Calculated properties

HSE06 gives lead(II) titanate (Cmcm) (remark: without LO-TO splitting) a highest Γ-point phonon frequency of 852 cm⁻¹. Experiment gives PbTiO3 (tetragonal, P4mm) a highest zone-centre phonon of 794 cm⁻¹ (single crystal, A1(LO3) mode, Raman).

r2SCAN predicts that Sn2Pt2Nb (R3m) has a formation enthalpy of -0.34 eV per atom.

r2SCAN predicts that Lu4S5 (I4/m) has a formation enthalpy of -2.25 eV per atom.

r2SCAN, for the best-conducting or the mean polarisation gives Ni4SrBaP4 (P4/mmm) (remark: above a zero of ε1 at 1.96 eV that is too damped to count) an Epl of the lowest plasmon mode (best-conducting or average polarization) of 13.39 eV.

HSE06 gives PbSr3S4 (I4/mmm) a calculated bandgap of 2.35 eV.

r2SCAN gives Hf2InS (P-6m2) an electrical resistivity due to phonon scattering at 300 K in the direction of highest conductivity, calculated with r²SCAN of 29.84 uOhm cm, a maximum-to-minimum directional resistivity ratio from the r²SCAN functional of 1.79, a Ziman resistivity ρe-ph at T = 77 K (r²SCAN) of 6.44 uOhm cm, a phonon-limited temperature coefficient of resistivity α (r2SCAN, 300 K) of 0.36 % per K, a τ_Drude (300 K, r2SCAN) of 11.5 fs and a plasma energy ħω_p (r2SCAN) of 3.49 eV.

r2SCAN+rVV10 gives KSm2Sb3Se8 (Pnma) a formation enthalpy of -1.15 eV per atom.

a learned potential, quasi-harmonic to first order, on a structure that the potential relaxed and DFT didn't gives nickel(III) fluoride (R-3) a mean linear thermal expansivity at 300 K calculated with a machine-learned force field (MLFF) of 17.1 ppm/°C, an average Grüneisen parameter at 300 K from a machine-learning potential of 0.87, a thermal pressure coefficient at 300 K from a machine-learning potential of 2.66 MPa/K, a linear thermal expansion coefficient along the a axis at 300 K from a machine-learning potential of 22.3 ppm/°C, an αb (300 K, MLIP) of 22.3 ppm/°C and a MLIP-predicted c-axis CTE at 300 K of 6.6 ppm/°C.

HSE06 predicts that BiBrF2 (P2_1/m) has a calculated bandgap of 3.17 eV.

PBEsol predicts that NaCaP (Pnma) has a V/N of 24.1 Å³/atom.

r2SCAN gives Rb2Cd2O3 (P21/c) a magnetic moment of 0.00 μB per atom.

r2SCAN+rVV10 gives Li6NBr3 (Fm-3m) a magnetic moment of 0.00 μB per atom.